Calculated properties

* silyl-transfer reaction SiH(CH3)3 + SiH4 → CH3Si(CH3)2SiH3 + H2 in the gas phase: r²SCAN-D4//ωB97X-D3(BJ) (remark: not checked against measurements) reaction enthalpy ΔHr (298 K) 10.1 kJ mol⁻¹
* gas-phase reaction SiMe3(NHSiMe3) + H2O → SiMe2(NHSiMe3)(OH) + CH4: ωB97M(2)//PBE0-D3(BJ) ΔrH(298 K) -112.6 kJ mol⁻¹